We ran r2SCAN-L on Y2Ag2SiGe (space group P-3m1) (2 + 2 superlattice) (remark: doubtful: the k-mesh, or the interpolation on it, may be too coarse) and found that its density of states within about 0.4 eV of the Fermi level is 0.330 states/eV per atom.
When Ta₄WRu₃ (space group #123) is calculated with PBEsol, the formation energy is -0.27 eV/atom.
When Ba₄SeSTe₂ (space group #25) is calculated with r2SCAN0, the calculated band gap is 3.26 eV.
When B2 CoFe (space group Pm-3m) is calculated with PET-OMat-S (machine-learned potential), the formation energy is -0.06 eV/atom.